Simulation summary

calcium oxide (100) [Fm-3m]/AlGa3N4 (010) [Cm] [wurtzite (11-20)] interface by r²SCAN+rVV10 → work of separation 0.911 J/m², shortest distance across 1.83 Å, interface dipole -2.11 eV
lithium (110) [Im-3m]/titanium hydride (101) [I4/mmm] interface by r²SCAN+rVV10 → work of separation 1.52 J/m², shortest distance across 1.81 Å, contact potential -0.850 eV
calcium molybdate (101) [I41/a]/SrN6 (113) [Fddd] interface by r²SCAN+rVV10 → work of separation 0.750 J/m², shortest distance across 2.44 Å, interface dipole -0.465 eV
Nb2B3 (010) [Cmcm]/barium hexafluorostannate (11-20) [R-3] interface by r²SCAN+rVV10 (remark: this method failed a lab check: work of separation) → work of separation 2.43 J/m²
ScPt3 (110) [Pm-3m]/calcium chromate (101) [I41/amd] interface by r²SCAN+rVV10 (remark: this method failed a lab check: work of separation) → work of separation 1.56 J/m²
molybdenum (100) [Im-3m]/Na4OI2 (001) [I4/mmm] interface by r²SCAN+rVV10 (remark: this method failed a lab check: work of separation) → work of separation 0.747 J/m²
potassium fluoride (100) [Fm-3m]/potassium auride oxide (110) [Pm-3m] interface, fit 2 by r²SCAN+rVV10 → work of separation 0.228 J/m², shortest distance across 2.54 Å, interface dipole 0.644 eV
magnesium oxide (100) [Fm-3m]/barium zinc fluoride (010) [Cmc21] interface by r²SCAN+rVV10 → work of separation 0.400 J/m², shortest distance across 2.13 Å, interface dipole 0.441 eV
lead (111) [Fm-3m]/germanium telluride (100) [Fm-3m] interface by r²SCAN+rVV10 (remark: this method failed a lab check: work of separation) → work of separation 0.661 J/m²
hafnium germanate (112) [I41/a]/hafnium silicate (100) [I41/amd] interface by r²SCAN+rVV10 → work of separation 2.00 J/m², shortest distance across 1.82 Å, interface dipole 0.0992 eV
P-3m1 Li2CeP2(0001) on R-3m SnSb2Te4(0001) by r²SCAN+rVV10 → work of separation 0.411 J/m², shortest distance across 3.26 Å, interface dipole -0.827 eV
Pt3Sn (111) on B-type pentoxide-structured tantalum pentoxide (100) by r²SCAN+rVV10 (remark: this method failed a lab check: a work of adhesion's change between two substrates) → work of separation 1.00 J/m², work of adhesion (at most twice the metal's surface energy) 1.00 J/m², contact angle 114 degrees
Gd3BiO3 (20-1) [C2/m]/barium ditelluride (101) [I4/mcm] interface by r²SCAN+rVV10 → work of separation 1.61 J/m², shortest distance across 2.89 Å, interface dipole 0.243 eV
Nb4AlC3 (0001) [P63/mmc]/cadmium sulfide (0001)A [P63mc] interface by r²SCAN+rVV10 (remark: this method failed a lab check: work of separation) → work of separation 2.75 J/m²
boron nitride (110) [F-43m]/YNiBi (110) [F-43m] interface by r²SCAN+rVV10 → work of separation 1.39 J/m², shortest distance across 2.03 Å, interface dipole 1.33 eV
Nb6C5 (110) [C2/m]/titanium aluminide (001) [P4/mmm] interface by r²SCAN+rVV10 → work of separation 4.83 J/m², shortest distance across 2.04 Å, contact potential -1.06 eV